bare Ru(0001), reaction [C6H15O3Si]* + Ru(PhEt)(Et-chd) → [C6H15O3Si]Ru(PhEt)* + Et-chd (Ru(PhEt)(Et-chd) = (1-ethyl-1,4-cyclohexadiene)(ethylbenzene)ruthenium) at a full inhibitor layer of trimethoxy(propyl)silane (bound by Si(nPr)(OMe)3 → SiC6H15O3* + ½ H2; 1.9 per nm²), less one molecule per cell,, 1.57 nm² cell by r²SCAN+rVV10 (remark: not checked against measurements; from a constrained structure, not a true saddle; the constraint may raise the top) → energy of the transition state with respect to the separated reactants 2.07 eV, activation barrier relative to the adsorbed state 3.89 eV
monoclinic hafnium dioxide, F_O-Nᵢ pair, charge +1, spin 1/2, on the O site with 3 Hf at a mean 2.08 Å, about C1 symmetry, nucleus: O with 3 Hf at 2.04 to 2.14 Å, 2.5 Å from the atom with the most spin by r²SCAN on HSE06 geometries (remark: this charge is never the stable one; the sign means little, as η is near 1) → C_Q(¹⁷O) 0.67 MHz
β-phase Si₃N₄ (0001) surface with areal densities of 6.0 NH₂/nm² and 6.0 NH/nm², band of the bend of NH bonded to two Si (2 modes per cell) at the reacting site after the step N-H* + SiH3(NiPr2) → N-SiH3* + HNiPr2, supercell cross-section 1.5 nm² by PBEsol (remark: not checked against measurements; the product may have lower forms; rough, from few k-points) → in-plane IR intensity per cell (x + y) 320 km/mol
4H-carborundum, S_C-Hᵢ pair, 4H polytype, charge +1, Cs symmetry, local vibrational mode: the 3rd highest of 3 by r2SCAN → KE(defect H)/KE(mode) 0.94, angle between the c axis and the displacement of the defect H atom 20 °
molybdenum (Mo) (space group Im-3m), Mn substituting for Mo at the unstable stacking fault for 1/2[11-1] slip on (112) by PBEsol on r²SCAN geometries (remark: not checked against measurements; this method finds another magnetic state) → ΔE_seg (site adjacent to the fault plane, nearest position, negative = segregation favored) -0.336 eV
indium gallium zinc oxide (InGaZnO₄) (space group P2/m), Sn_In-V_O pair, In and O sites in an ordered cation arrangement, the In site with 6 O neighbours (mean distance 2.19 Å), the O site with 3 In + 1 Zn (mean distance 2.12 Å), net moment of 1 μB in charge state +2 and 0 μB in charge state +1 by HSE06 (remark: one charge is never the lowest (negative U); the pair isn't bound at some charges) → (+2/+1) double donor level above the valence band 1.95 eV, (+2/+1) double donor level below the conduction band 1.07 eV
organosilicate glass (SiCOH) with 25% of its bridges as Si-CH₂-Si (Si₃₂C₁₆O₄₈H₃₂ model), reaction Si-O + HCl → Si-Cl + H-O of one molecule with one Si-O bond, a single 1.63 Å bond, picked for its low TS energy, between the attacked Si (bound to 2 O, 2 C) and the leaving O (bound to 2 Si, bond angle 134°) by PBE0-D3(BJ) on r²SCAN+rVV10 geometries (remark: the glass is a bond-switching model; the attacked bond doesn't fully break) → calculated E_g (Γ point, TS) 6.72 eV, calculated product-state energy gap of the cell at the Gamma point 6.98 eV
amorphous In-Ga-Zn oxide (In:Ga:Zn = 3:1:2), O atom (bonded to 3 In and 1 Zn; 3.56 Å from the defect) at an O vacancy (charge +2; the missing O was bonded to 3 In and 1 Zn; nearest metals Zn at 1.9 Å, In at 1.9 Å, In at 2.6 Å, In at 2.9 Å and In at 3.0 Å) by LAK on r²SCAN geometries (remark: such values missed their lab check; a learned potential made the glass; the sign means little, as η is near 1) → ¹⁷O QCC (C_Q) -2.07 MHz
HfCpN adsorbed on Hf/N-terminated HfN(100) by optB88-vdW//rev-vdW-DF2 (remark: the same calculation in rev-vdW-DF2 missed its lab check; the program warned about an electronic state) → energy of formation from Hf(s), CH₄(g), NH₃(g) and H₂(g) 3.56 eV
the gas-phase oxidative addition IrCl(CO)3 + NH3 → IrH(NH2)Cl(CO)3 by ωB97X-D3(BJ) → Hirshfeld charge of the iridium atom in the product 0.16 e
the gas-phase dissociation Mo(CO)2(PF3)⁻ → Mo(CO)2⁻ + PF3 by ωB97M-V//ωB97X-D3(BJ) (remark: not checked against measurements) → energy change on dissociation at 0 K 2.50 eV
SiO2 on Si(001) (model 3), Si dangling bond (backed by three Si, a centre of the Pb family) with N in place of the Si near the interface, 0.9 Å into the Si from interface 1 by r2SCAN (remark: one site in one model; not checked against measurements) → passivation reaction energy (negative if exothermic) exchanging atoms with N2 molecules and Si (Fermi level at mid-gap of Si) -1.94 eV
gas-phase electron-impact dissociative ionization e + GeH₃Br → GeH₃⁺ + Br + 2e by ωB97M-V//ωB97X-D3(BJ) (remark: not checked against measurements) → E_th (thermochemical, 0 K) 11.32 eV
isolated system of one neutral indium atom and one neutral lanthanum atom, lowest electronic state found, interaction energy divided by the bare nuclear Coulomb repulsion by scalar-relativistic r²SCAN (remark: not checked against measurements; r2SCAN's free La atom has a configuration that isn't the lowest in CCSD(T)) → screening function at an interatomic distance of 1.1 Å 0.00525, screening function at an interatomic distance of 1.2 Å 0.00382, screening function at an interatomic distance of 1.3 Å 0.00284, screening function at an interatomic distance of 1.4 Å 0.00213, screening function at an interatomic distance of 1.5 Å 0.00159, screening function at an interatomic distance of 1.6 Å 0.00118
gallium(III) nitride (GaN), point defect Li_Ga, charge 0, spin 1, about Cs symmetry, nucleus: Ga with 4 N at 1.92 to 1.96 Å, 1.96 Å from the atom with the most spin, mean of 3 alike by HSE06 (remark: the isotropic part lacks core polarization) → gallium-69 contact hyperfine constant -47.0 MHz, axial hyperfine coupling constant b of ⁶⁹Ga (with A∥ = a + 2b) 0.63 MHz
bare W(110), reaction [C5H7O2]* + MoOCl4 → Cl* + [C5H7O2]MoOCl3* at a full inhibitor layer of acetylacetone (enol) (bound by Hacac → C5H7O2* + ½ H2; 2.7 per nm²), 1.48 nm² cell by rev-vdW-DF2//r²SCAN+rVV10 (remark: not checked against measurements; other bonds change too) → final-state energy with products adsorbed, relative to reactants at infinite separation -1.10 eV
polar Pca2₁ HfO₂ with cation-site fractions of 6.25% Sc and 6.25% Nb, zero stress, single Hf₂₈Sc₂Nb₂O₆₄ SQS cell, homogeneous polarization switching with polar and spacer layers interchanged by HSE06 on r²SCAN+rVV10 geometries (remark: not checked against measurements; may be too low, as this method's own top may lie elsewhere; another path to the same state is lower) → transition-state energy for polarization switching, relative to the initial polar state 40.1 meV per formula unit
benzotriazole adsorbed on amorphous SiO2 with 4.1 F per nm², molecular adsorption, coverage 0.69 nm⁻² by rev-vdW-DF2//r²SCAN+rVV10 (remark: not checked against measurements; one small patch, and a learned potential made the glass; the surface is metastable, as it has a lower form) → E_slab+ads − E_slab − E_ads,free -0.72 eV
zinc(II) selenide (ZnSe) (space group F-43m), (111) CTB, rotation twin by r²SCAN with an RPA correction (remark: not checked against measurements) → planar fault energy 6.2 mJ/m²
aqueous cleavage of the Si-O bond of Si(OH)-O at a bridgehead of the cage Si(OSiH2O)3SiH (a cluster model of SiO2) by F⁻, with 3 extra explicit water molecules and 1 M etchant, via an associative route by PBE0-D3(BJ)/SMD//B3LYP-D4 (remark: this method missed its lab check) → ΔG of the reactant complex vs. separated reactants (25 °C) 18.1 kJ mol⁻¹, ΔG_TS1 relative to the sum of the isolated reactants (Si–F bond making, T = 25 °C) 55.0 kJ mol⁻¹, G_rel of the intermediate (adduct, 25 °C, separated reactants as reference) 28.2 kJ mol⁻¹, Gibbs energy of the Si–O cleavage transition state (TS2) at 25 °C measured from the reactants at infinite separation 59.4 kJ mol⁻¹, ΔG of the product complex vs. separated reactants (25 °C) 17.5 kJ mol⁻¹
gaseous Bi(OMe)3, name: trimethoxobismuth by binary-encounter-Bethe (BEB) theory on Hartree-Fock orbitals with an ωB97M-V threshold (remark: not checked against measurements) → total electron-impact ionization cross section at 70 eV 16.5 Å², total electron-impact ionization cross section at 100 eV 16.5 Å², total electron-impact ionization cross section at 200 eV 13.5 Å², total electron-impact ionization cross section at 500 eV 8.09 Å², total electron-impact ionization cross section at 1000 eV 4.95 Å²
amorphous Al2O3 with 7.2 OH per nm², reaction O-[C4H12NSi]* + HfCl4 → O-HfCl3* + [C4H12NSi]Cl at a full inhibitor layer of bis(dimethylamino)dimethylsilane (bound by SiMe2(NMe2)2 + H* → SiC4H12N* + C2H7N; 1.8 per nm²), 1.11 nm² cell, gas at 10 Pa by transition-state theory on HSE06-D3(BJ)//r²SCAN+rVV10 (remark: not checked against measurements; an unconfirmed saddle; one patch of a glass that a learned potential made; the slab has a lower form; with estimated vibrations) → base-10 logarithm of the unimolecular rate constant from the adsorbed state in s⁻¹ at 250 °C -8.0
cyclo[C(CH2CH3)(SiH3)CHCHCHCH] adsorbed on Ni-terminated δ-Ni2Si(100) (axes b < a < c) by rev-vdW-DF2 → shortest adsorbate-to-substrate Si–Ni bond distance 2.25 angstrom, shortest adsorbate-to-substrate H–Ni bond distance 1.56 angstrom, shortest adsorbate-to-substrate C–Ni bond distance 2.06 angstrom, longest C–C bond in the adsorbed species 1.57 angstrom, adsorbate C–Si bond length 1.92 angstrom, longest Si–H bond in the adsorbed species 1.78 angstrom
elemental silicon (Si), point defect Ruᵢ, charge 0, spin 1, about Td symmetry, nucleus: Si with 4 Si at 2.33 to 2.35 Å, 4.79 Å from the atom with the most spin, mean of 4 alike by DD-PBE0 on HSE06 geometries (remark: the isotropic part lacks core polarization) → isotropic part of the ²⁹Si hyperfine tensor 4.23 MHz, axial component b of the ²⁹Si hyperfine tensor (A∥ = a + 2b) 0.13 MHz